DFT results

With r²SCAN, we obtain for a dilute Cu solute in Nb3Ga2 [P4/mbm] a ΔH_sol(Cu on Nb site) of 1.11 eV, a solution energy of Cu on the Nb site at saturation of 1.30 eV, a Cu_Nb defect relaxation volume ΔV_rel of -3.5 Å3 and a Cu_Nb–vacancy binding energy of 0.65 eV.